Within r2SCAN, an O atom (bonded to 1 In, 1 Ga and 1 Zn; to 2 In and 1 Ga without the defect; 2.22 Å from the defect) at an O vacancy with one H 4.6 Å away (charge +1; as H on metal; the missing O was bonded to 1 In and 3 Zn; the metals nearest to the vacant site are Zn at 1.9 Å, Zn at 2.3 Å, In at 2.6 Å, Zn at 2.9 Å and Ga at 3.2 Å) in amorphous InGaZnO4 (cooled at 270 K/ps) (remark: such values missed their lab check; a learned potential made the glass; includes a lasting rearrangement of the glass) is found to have a ¹⁷O quadrupole coupling C_Q (eQV_zz/h) of 3.84 MHz and an electric-field-gradient (EFG) asymmetry η of 0.36. Within r2SCAN on HSE06 geometries, F on O's site next to interstitial H in cubic Y2O3 (space group Ia-3) (charge -1, spin 1/2, about C1 symmetry, nucleus: O with 4 Y at 2.22 to 2.28 Å, 4.02 Å from the atom with the most spin) (remark: in a test radical the isotropic part was over 25% off the all-electron value) is found to have a ¹⁷O isotropic hyperfine coupling constant of -17.4 MHz and an anisotropic part b of the ¹⁷O hyperfine interaction (A∥ = a_iso + 2b) of -3.87 MHz. The reaction O-Cu(hfac)* + H2 → O-CuH* + Hhfac (co-reactant's ligand exchange; following O-H* + Cu(hfac)2 → O-Cu(hfac)* + Hhfac; the grafted Cu is bonded to one O of the surface) on α-cristobalite SiO2(101) with 4.9 single silanols per nm² (1.63 nm² cell) was studied in rev-vdW-DF2//r2SCAN+rVV10 (remark: r2SCAN+rVV10 missed its lab check on barriers), where its Ea (relative to the adsorbed state) equals 1.00 eV, its TS energy vs. separated reactants equals 0.91 eV, its reverse barrier from the adsorbed products equals 0.08 eV and its energetic span δE, max(Ej − Ei) with state j after state i, desorption included equals 1.41 eV. a free-standing (011) film of 8 cation layers cut from polar orthorhombic (Pca21) HfO2 (polar axis c, with 4 H2O taken up on each face per 37 Å² cell) was studied in r2SCAN+rVV10 (remark: not checked against measurements; the bare film is only metastable; some molecules are loosely bound and turn easily; sensitive to the arrangement of H), where its ionisation energy minus that of the adsorbate-free film (taken from the bulk valence band edge, mean of both sides) equals -0.12 eV. Within DD-PBE0 on HSE06 geometries, a nearest-neighbor B_Ga–Fe_Ga pair in Ga1 N1 (charge 0, spin 5/2, about C1 symmetry, nucleus: Ga with 4 N at 1.95 to 1.96 Å, 3.24 Å from the atom with the most spin) is found to have an e²qQ/h for ⁶⁹Ga of -2.23 MHz and a Voronoi spin population of the atom of 0.009 electrons. gaseous VCl3(NEt2) (name: trichloro(diethylamido)vanadium) was studied in binary-encounter-Bethe (BEB) theory on G0W0 levels//ωB97X-D3(BJ) (remark: not checked against measurements), where its electron-impact ionization rate constant (Maxwellian EEDF, Te = 2 eV) equals 5.3e-16 m³/s, its electron-impact ionization rate constant (Maxwellian EEDF, Te = 3 eV) equals 4.9e-15 m³/s, its electron-impact ionization rate constant (Maxwellian EEDF, Te = 5 eV) equals 3.5e-14 m³/s and its electron-impact ionization rate constant (Maxwellian EEDF, Te = 10 eV) equals 1.9e-13 m³/s. a perovskite BaTiO3/BaSnO3 (110) superlattice (3 and 1 cation planes in turn, stress-free, space group Pmm2) was studied in HSE06 on r2SCAN+rVV10 geometries (remark: not checked against measurements), where its calculated band gap equals 3.84 eV. Within PBEsol on rescaled r2SCAN geometries, the Cl-O complex (off-center substitutional Cl at the Al site, interstitial O) in Cu-Al compound CuAl2 (space group I4/mcm) (θ phase, 96-site supercell, Cl–O distance 4.26 Å, no common host neighbours, Cl coordinated by 3 Al and O by 4 Al) (remark: not checked against measurements; the lone Cl has another site of nearly the same energy; may include binding to the vacancy beside Cl) is found to have a pair binding energy (positive when binding is favorable) of 0.184 eV.